{"compound": "AgCuCdSiSe₄", "space_group": "I4̄", "system": "under uniaxial strain of +3.6% in the [110] direction, other dimensions fixed", "method": "DFT (r2SCAN)", "lowest optical-branch frequency at the BZ center (negative for an imaginary mode) [cm-1]": 36.58}
{"compound": "GeCu₂O₄", "space_group": "C2/c", "system": "under uniaxial strain of +2.4% in the [100] direction, other dimensions fixed", "method": "hybrid DFT (HSE06)", "lowest optical-branch frequency at the BZ center (negative for an imaginary mode) [cm-1]": 117.9}